crystal  functional  log10 of the forward rate constant in s⁻¹ at 200 °C  log10 of the forward rate constant in s⁻¹ at 300 °C  log10 of the forward rate constant in s⁻¹ at 400 °C  lg(k_rev/s⁻¹) at 300 °C, site-normalised, unit coverages
reaction Mo((CH3)3CN)2(CH3NCH2)(N(CH3)2)* → Mo((CH3)3CN)2(N(CH3)2)* + CH3NCH2* on Si-terminated tetragonal MoSi2(112)  harmonic transition-state theory on RPBE//rev-vdW-DF2  7.0  8.1  8.8  -1.9